Mo(110) (clean surface), ordered monolayer of the thiol C6H5F9S (R-SH → RS* + ½ H2, R = 1H,1H,2H,2H-perfluorohexyl); optB88-vdW on rev-vdW-DF2 geometries (remark: not checked against measurements; a small difference, which magnifies errors); reaction energy per added molecule (on going from 2.38 to 2.86 per nm², negative if favourable) -3.3 eV; reaction energy per added molecule (on going from 2.86 to 3.58 per nm², negative if favourable) -2.6 eV
bare (0001) face of ruthenium, inhibitor layer of 1-hexene (bound by BuCHCH2 → C6H11* + ½ H2), slab cell with a surface area of 1.57 nm²; optB88-vdW//r2SCAN+rVV10 (remark: r2SCAN+rVV10 missed its lab check on layers' densities and losses; the full layer's count is a toss-up); reaction energy per added molecule (from 3.8 to 4.4 per nm²) -1.20 eV; reaction energy per added molecule (from 4.4 to 5.1 per nm²) -0.11 eV
Cu(111) (clean surface), ordered monolayer of the phosphonic acid C11H25O3P (R-PO(OH)2 → RPO3H* + ½ H2, R = undecyl); rev-vdW-DF2 (remark: not checked against measurements; a small difference, which magnifies errors); reaction energy per added molecule (on going from 3.64 to 4.55 per nm², negative if favourable) -2.2 eV; reaction energy per added molecule (on going from 4.55 to 5.21 per nm², negative if favourable) -2.1 eV
non-crystalline HfO2 with 6.7 surface OH groups per square nanometer, inhibitor layer of ethanethiol (bound by EtSH + OH* → C2H5S* + H2O), slab cell with a surface area of 1.19 nm²; ωB97M-V//r2SCAN+rVV10 (remark: r2SCAN+rVV10 missed its lab check on layers' densities and losses; one patch of a glass that a learned potential made); reaction energy per added molecule (from 0 to 0.8 per nm²) 0.03 eV; reaction energy per added molecule (from 0.8 to 1.7 per nm²) -0.01 eV; reaction energy per added molecule (from 1.7 to 2.5 per nm²) -0.16 eV; reaction energy per added molecule (from 2.5 to 3.3 per nm²) 0.21 eV; reaction energy per added molecule (from 3.3 to 4.2 per nm²) 0.45 eV
bare (110) face of tungsten, inhibitor layer of 1,3-diisopropylimidazol-2-ylidene (bound by IiPr → C9H15N2* + ½ H2), slab cell with a surface area of 1.48 nm²; RPBE//r2SCAN+rVV10 (remark: r2SCAN+rVV10 missed its lab check on layers' densities and losses); reaction energy per added molecule (from 0 to 0.7 per nm²) -0.90 eV; reaction energy per added molecule (from 0.7 to 1.3 per nm²) -0.52 eV; reaction energy per added molecule (from 1.3 to 2 per nm²) 2.02 eV
amorphous SiO2 with a surface F density of 4.1 nm⁻², inhibitor layer of aniline (bound by aniline + F* → C6H6N* + HF), slab cell with a surface area of 1.45 nm²; optB88-vdW//r2SCAN+rVV10 (remark: r2SCAN+rVV10 missed its lab check on layers' densities and losses; one patch of a glass that a learned potential made; the slab has a lower form; this layer may not form); reaction energy per added molecule (from 0 to 0.7 per nm²) 0.48 eV; reaction energy per added molecule (from 0.7 to 1.4 per nm²) 0.14 eV; reaction energy per added molecule (from 1.4 to 2.1 per nm²) 0.31 eV; reaction energy per added molecule (from 2.1 to 2.8 per nm²) 0.41 eV
clean monoclinic WO3(001), ordered monolayer of the phosphonic acid C10H6F17O3P (R-PO(OH)2 → RPO3H* + H*, R = 1H,1H,2H,2H-perfluorodecyl, H* on a surface anion); BEEF-vdW on rev-vdW-DF2 geometries (remark: not checked against measurements; a small difference, which magnifies errors; at one density or more, protons moved, so the layer isn't quite the equation's product); reaction energy per added molecule (on going from 1.84 to 3.69 per nm², negative if favourable) -2.2 eV
bare Cu2O(111), ordered monolayer of the carboxylic acid C5H10O2 (R-COOH → RCOO* + H*, R = butyl, H* on a surface anion); optB88-vdW on rev-vdW-DF2 geometries (remark: not checked against measurements; a non-stoichiometric surface may be more stable; a small difference, which magnifies errors; at one density or more, not every molecule is bonded to the surface; at one density or more, protons moved, so the layer isn't quite the equation's product; at one density or more, includes a rearrangement of the surface); reaction energy per added molecule (on going from 3.23 to 4.84 per nm², negative if favourable) -1.3 eV
non-crystalline TiO2 with 4.1 surface OH groups per square nanometer, inhibitor layer of ethanol (bound by EtOH + OH* → C2H5O* + H2O), slab cell with a surface area of 1.46 nm²; optB88-vdW//r2SCAN+rVV10 (remark: r2SCAN+rVV10 missed its lab check on layers' densities and losses; one patch of a glass that a learned potential made; sensitive to the site); reaction energy per added molecule (from 0 to 0.7 per nm²) -0.50 eV; reaction energy per added molecule (from 0.7 to 1.4 per nm²) -0.42 eV; reaction energy per added molecule (from 1.4 to 2 per nm²) -0.28 eV; reaction energy per added molecule (from 2 to 2.7 per nm²) -0.10 eV; reaction energy per added molecule (from 2.7 to 3.4 per nm²) -0.10 eV; reaction energy per added molecule (from 3.4 to 4.1 per nm²) -0.01 eV
hydroxylated (0001) surface of α-Al2O3 with a bridging OH coverage of 15.3 per nm², ordered monolayer of the aminosilane C16H21NSi (O-H* + R-SiMe2(NMe2) → O-SiMe2R* + HNMe2, R = biphenyl-4-yl); optB88-vdW on rev-vdW-DF2 geometries (remark: not checked against measurements; a small difference, which magnifies errors; at one density or more, includes a rearrangement of the surface); reaction energy per added molecule (on going from 2.56 to 3.41 per nm², negative if favourable) 2.2 eV